Within HLE17, ScSbO3 [R3m] is found to have a hole mass (harmonic mean over directions) of 2.086 m_e.